a bilayer of MoSiGeN4 (N-Ge-N-Mo-N-Si-N from the bottom) on MoSiGeN4 (N-Si-N-Mo-N-Ge-N from the bottom) with its upper layer shifted 7/12 of the cell's long diagonal from AbBcBbA AcCbCcA stacking (sites lettered from the bottom, anions in capitals, AbBcBbA BaAcAaB is at 1/3) was studied in r²SCAN+rVV10 (remark: not checked against measurements), where its energy relative to AbBcBbA BaAcAaB stacking equals 39.59 meV per unit cell and its interlayer spacing between the facing atomic planes equals 2.955 Å.